Simulation summary

Calculations on the initial uptake of HfCl4 after the inhibitor 3-hexyne (100 Pa; a full layer wherever it stays) on amorphous MoO3 with 4.1 OH per nm² (a model of molybdenum's native oxide) versus amorphous SiO2 with 4.1 OH per nm² (precursor at 10 Pa) with transition-state theory on optB88-vdW//r2SCAN+rVV10 (no better than guessing on published processes) (remark: r2SCAN+rVV10 missed its lab check on sticking probabilities; first steps on ideal surfaces, not a film's selectivity; one patch of a glass that a learned potential made; the slab has a lower form; this approach missed its lab check on selectivity; uptake on oxidised Mo is rough) yield a log10(rate on oxidised Mo / rate on SiO2) at 150 °C of -2.6, a log10(rate on oxidised Mo / rate on SiO2) at 250 °C of -2.9 and a log10(rate on oxidised Mo / rate on SiO2) at 350 °C of -3.1.